{"compound": "SnCSi14", "space_group": "P-42m", "method": "GFN1-xTB (tight binding)", "lowest optical phonon frequency at Γ (imaginary shown as negative) [cm^-1]": 69.94}
{"compound": "Mn4S2TeSe", "space_group": "P-6m2, hexagonal", "method": "MACE-MPA-0 (machine-learned potential)", "remark": "not the ground state", "lowest optical phonon frequency at Γ (imaginary shown as negative) [cm^-1]": 48.83}
{"compound": "Al4PAs2Sb", "space_group": "I-42m", "method": "PET-OMAD-S (machine-learned potential)", "lowest optical phonon frequency at Γ (imaginary shown as negative) [cm^-1]": 83.92}
{"compound": "Ni2CuAl3", "space_group": "Pm, monoclinic", "method": "EAM (force field)", "remark": "doubtful: it relaxed to a cell whose proportions differ from the given one's by over 8%", "lowest optical phonon frequency at Γ (imaginary shown as negative) [cm^-1]": 80.92}
{"compound": "SnC", "space_group": "Pnnm, orthorhombic", "method": "DFT (PBEsol)", "lowest optical phonon frequency at Γ (imaginary shown as negative) [cm^-1]": 79.82}
{"compound": "K5PS4Cl2", "space_group": "Amm2, orthorhombic", "method": "PET-MAD-S 1.6 (machine-learned potential)", "lowest optical phonon frequency at Γ (imaginary shown as negative) [cm^-1]": 30.87}
{"compound": "PtBi", "space_group": "P63/mmc, hexagonal", "system": "on the lattice of MnBi", "method": "DFT (PBEsol)", "lowest optical phonon frequency at Γ (imaginary shown as negative) [cm^-1]": 82.06}
{"compound": "Sr2Pt5Mg5", "space_group": "Amm2", "method": "PET-OMAD-S (machine-learned potential)", "lowest optical phonon frequency at Γ (imaginary shown as negative) [cm^-1]": 33.11}